Formula  Space group  Functional  DOS within ~0.2 eV of EF [states/eV per atom]  Mean Fermi speed [10⁵ m/s]  Largest single-site spin moment (m_max) [μB]
ordered FeSe0.5Te0.5  P3m1  rSCAN  0.875  1.583  3.116